GaAs(110) clean surface, reaction Zn(C2H5)2(g) → ZnC2H5* + C2H5* (dissociative adsorption; ZnC2H5 goes to the As atom and C2H5 to the Ga atom) at two top atoms that face each other across a trough (bare Ga and bare As), 1.35 nm² surface cell by HSE06-D3(BJ)//r2SCAN+rVV10 (remark: not checked against measurements) → adsorption energy before reaction (negative if bound) -1.14 eV, reaction energy (from the separated reactants to the product) -1.29 eV
amorphous Al2O3 with 7.2 F per nm², ligand transfer F* + Al(C2H5)3 → C2H5* + AlF(C2H5)2, which hands C2H5 to a top Al atom (originally bonded to 2 O and 2 F), 1.11 nm² cell by ωB97M-V//r2SCAN+rVV10 (remark: not checked against measurements; one patch of a glass that a learned potential made; the surface is metastable, as it has a lower form) → adsorption energy before reaction (negative if bound) -1.78 eV, reaction energy (from the separated reactants to the separated products) -0.33 eV, reaction energy (from the separated reactants to the adsorbed products, before desorption) -1.37 eV, desorption energy of the gaseous product 1.04 eV
bare (111)-oriented bixbyite Y2O3 surface, etch step *Y + *OH + HBr(g) → *Y-Br + H2O(g) (HBr turning OH into H2O; once the site has reacted with 1 HBr), 1.94 nm² surface cell by HSE06-D3(BJ)//r2SCAN+rVV10 (remark: not checked against measurements) → adsorption energy before reaction (negative if bound) -0.42 eV, reaction energy (from the separated reactants to the separated products) -0.59 eV, reaction energy (from the separated reactants to the adsorbed products, before desorption) -1.20 eV, desorption energy of the gaseous product 0.62 eV
SiO2(101) (α-cristobalite, 4.9 single silanols/nm²), reaction Y-O-H* + AlMe3 → Y-O-AlMe2* + CH4 (next cycle's ligand exchange; following O-H* + YCp3 → O-Y(C5H5)2* + CpH and then O-Y(C5H5)2* + H2O → O-Y(C5H5)(OH)* + CpH and then O-Y(C5H5)(OH)* + H2O → O-Y(OH)2* + CpH; the grafted Y is bonded to three O and one OH of the surface), 1.63 nm² supercell by HSE06-D3(BJ)//r2SCAN+rVV10 with a ωB97M-V cluster correction (remark: not checked against measurements; a surface group had already gained or lost an atom, unlike in the equation; the starting fragment isn't quite the equation's) → adsorption energy before reaction (negative if bound) -2.10 eV, reaction energy (from the separated reactants to the separated products) -2.42 eV, reaction energy (from the separated reactants to the adsorbed products, before desorption) -2.50 eV, desorption energy of the gaseous product 0.09 eV
clean AlN(0001)-2×2 with Al adatoms, reaction AsH3(g) → AsH2* + H* (dissociative adsorption; AsH2 goes to the Al rest atom and H to the Al adatom) at an adatom and the nearest rest atom (bare Al and bare Al), 1.00 nm² cell by r2SCAN+rVV10 (remark: not checked against measurements) → adsorption energy before reaction (negative if bound) -1.16 eV, reaction energy (from the separated reactants to the product, at the best site found) -1.88 eV
β-phase Si3N4 (0001) surface functionalized with NH2 at 6.0 groups/nm² and NH at 6.0 groups/nm², etch step (*N)2(*NH)SiF + HF(g) → (*N)2SiF2···*NH2 (HF adding across the Si-N back bond (to *NH); biaxially strained by -2%), 1.44 nm² surface cell by RPBE//r2SCAN+rVV10 (remark: not checked against measurements) → adsorption energy before reaction (negative if bound) -0.38 eV
Ge(100) (2×1) surface with two H per dimer, one on each dimer atom, reaction Ge-H* + Si2Cl6 → Ge-Cl* + SiH(SiCl3)Cl2 (ligand's swap with surface hydrogen; SiCl3 = trichlorosilyl), 1.28 nm² surface cell by rev-vdW-DF2//r2SCAN+rVV10 (remark: not checked against measurements) → adsorption energy before reaction (negative if bound) -0.44 eV, reaction energy (from the separated reactants to the separated products) 0.10 eV, reaction energy (from the separated reactants to the adsorbed products, before desorption) -0.33 eV, desorption energy of the gaseous product 0.43 eV
fluorinated monoclinic ZrO2(-111), with 18.0 F per nm², ligand transfer F* + BBr3 → Br* + BFBr2, which hands Br to a top Zr atom (originally bonded to 5 F and 3 O), 1.33 nm² cell by ωB97M-V//r2SCAN+rVV10 (remark: not checked against measurements; the starting site has a lower form; the surface is metastable, as it has a lower form) → adsorption energy before reaction (negative if bound) -0.53 eV, reaction energy (from the separated reactants to the separated products) -0.28 eV, reaction energy (from the separated reactants to the adsorbed products, before desorption) -0.26 eV
4H-SiC(000-1) with a single hydrogen atom chemisorbed on each first-layer C atom, etch step (*Si)CH3 + H(g) → *Si• + CH4(g) (H• breaking the last C-Si back bond, from the C side; once the site has reacted with 2 H2), 0.98 nm² surface cell by rev-vdW-DF2//r2SCAN+rVV10 (remark: not checked against measurements; on the hexagonally stacked one of this polytype's two terraces) → adsorption energy before reaction (negative if bound) -0.10 eV
clean rutile TiO2(110) surface, ligand transfer O* + SF4 → O-SF3* + F*, which hands F to a top Ti atom (originally bonded to 5 O), 1.15 nm² surface cell by r2SCAN+rVV10 (remark: not checked against measurements; sensitive to the slab's thickness) → adsorption energy before reaction (negative if bound) -0.89 eV, reaction energy (from the separated reactants to the product) -1.55 eV
amorphous Si2N2O with 1.7 × 10¹⁴ NH2/cm², 3.4 × 10¹⁴ OH/cm² and 3.4 × 10¹⁴ NH/cm², etch step (*N)(*O)2Si(NH2) + HF(g) → (*O)2SiF(NH2) + *NH (HF breaking the Si-N back bond), Si site, starting coordination 2 O (1.63, 1.64 Å) + 2 N (1.71, 1.72 Å), rupture of the 1.72 Å bond, lateral cell area 1.18 nm² by rev-vdW-DF2//r2SCAN+rVV10 (remark: not checked against measurements; one patch of a glass that a learned potential made; one site of one small amorphous model; the surface is metastable, as it has a lower form) → adsorption energy before reaction (negative if bound) -0.94 eV
ML MoS2, etch step O3(g) → O (on 1 S) + O2 (near the surface, with no covalent bond to it) (O3 breaking its O-O bond), 1.40 nm² surface cell by r2SCAN+rVV10 (remark: not checked against measurements) → adsorption energy before reaction (negative if bound) -0.26 eV
GaN(0001)-(2×2)-Ga_ad, clean surface, reaction SiH2Cl2(g) → SiH2Cl* + Cl* (dissociative adsorption; SiH2Cl goes to the Ga adatom and Cl to the Ga rest atom) at an adatom and the nearest rest atom (bare Ga and bare Ga), 1.05 nm² surface cell by HSE06-D3(BJ)//r2SCAN+rVV10 (remark: not checked against measurements) → adsorption energy before reaction (negative if bound) -0.84 eV, reaction energy (from the separated reactants to the product, at the best site found) -2.47 eV
adsorbate-free Ge(001)-(2×1), reaction SiH3Cl(g) → SiH2Cl* + H* (dissociative adsorption; SiH2Cl goes to the Sn atom and H to the Ge atom) at neighbouring atoms of two dimers in one row (bare Ge and bare Sn), 2.56 nm² surface cell by rev-vdW-DF2//r2SCAN+rVV10 (remark: not checked against measurements) → adsorption energy before reaction (negative if bound) -0.32 eV, reaction energy (from the separated reactants to the product) -0.64 eV
Cl-terminated Si(111), reaction SiH4(g) + Cl* → SiH3* + HCl(g) (exchange with a surface group; the two bonds swap partners) at a surface Si atom, 1.15 nm² supercell by rev-vdW-DF2//r2SCAN+rVV10 (remark: not checked against measurements) → adsorption energy before reaction (negative if bound) -0.15 eV, reaction energy (from the separated reactants to the separated products) 0.57 eV, reaction energy (from the separated reactants to the adsorbed products, before desorption) 0.40 eV, desorption energy of the gaseous product 0.17 eV
bare zinc-blende ZnS(110), etch step SOCl2(g) → Cl (on 1 Zn) + SOCl (on 1 S) (SOCl2 breaking its S-Cl bond), 1.22 nm² surface cell by HSE06-D3(BJ)//r2SCAN+rVV10 (remark: not checked against measurements) → adsorption energy before reaction (negative if bound) -0.78 eV, reaction energy (from the separated reactants to the product) -0.55 eV